- NaRu4P4 in Cmmm: r2SCAN+rVV10 magnetic moment 0.00 Bohr magnetons per atom